DFT results

## Gd6 O12 W1 (R-3, No. 148), face: (2 1 1)
r2SCAN+rVV10 results
minimum surface energy among terminations of the (211) plane: 1.14 J/m2